{"compound": "Tl₂SBr₅Cl", "space_group": "No. 107", "method": "HSE06", "ΔH_f [eV/atom]": -0.43}